* Cs2PbSn2Te4(010) slab (space group C2/m, no. 12), 4.4 Å thick film: HSE03 electron affinity (EA) 3.51 eV